Ru (ruthenium metal) [P6_3/mmc], (0001) cleavage through a layer of substitutional Cu on Ru sites, 3.95 Cu atoms/nm² (1 per 4 primitive surface cells), charge-neutral supercell, cleaved between atomic layers 2.13 Å apart by RPBE on rescaled r²SCAN geometries (remark: the same calculation in r2SCAN missed its lab check) -> change in the relaxed work of separation per Cu atom (its segregation energy from the crystal to the new surface, negative if it embrittles) -0.99 eV, relative change in the relaxed work of separation (from the pure crystal's) -12.5 %